First-principles data

1. free-standing (001) slab of monoclinic (P21/c) HfO₂ with 8 cation layers, nothing adsorbed on either face: one-shot HSE06 on r2SCAN+rVV10 orbitals and geometries (remark: this method missed its lab check; the k-mesh can miss a band edge) bulk-referenced ionization potential (average of the two surfaces) 8.49 eV
2. free-standing (011) slab of polar orthorhombic (Pca21) ZrO₂ with 8 cation layers, c as the polar axis, biaxial strain of -1.5%, OH⁻/H⁺ adsorbed on the positive/negative polar surfaces, 1 each per 37 Å²: r2SCAN+rVV10 (remark: not checked against measurements; sensitive to the arrangement of H; the k-mesh can miss a band edge) surface ionization energy at the positive end of the polarization 6.87 eV, IE of the P⁻ face 5.99 eV, electron affinity E_vac − EC on the side with positive bound polarization charge 2.89 eV, χ (P⁻ surface) 2.01 eV, calculated E_gap (counting any surface states) 3.98 eV